Computed values

crystal	symmetry	theory	remark	energy of mixing from Ni2Cu and Ni2Li in the P-3m1 structure [meV/atom]
Ni-Li-Cu compound Ni4LiCu	P2/m	DFT-LDA	doubtful: it includes the strain energy of another functional's geometry	-25.13